Simulation summary

Formula & Symmetry & System & Method & Remark & Result \\
\hline
MgZnIn4O8 & F-43m & - & PET-OMAD-S (machine-learned potential) & - & compression modulus 140 GPa \\
Pt7Zn & Fm-3m, cubic & - & r2SCAN & doubtful & near-Fermi-level density of states (DOS, window half-width ≈ 0.2 eV) 1.001 states/eV per atom \\
In4AlP2As3 & R3m, rhombohedral & - & PBEsol & - & polycrystalline shear modulus in the Voigt-Reuss-Hill approximation 30.95 GPa; VRH-averaged elastic modulus E 79.73 GPa; stiffness matrix element C11 110.2 GPa; stiffness matrix element C12 42.02 GPa; stiffness matrix element C13 35.41 GPa \\
Sc4S & R-3m, rhombohedral & at 1 GPa & PBEsol & - & frequency of the lowest Γ-point optical mode (negative values denote imaginary frequencies) 81.56 cm-1 \\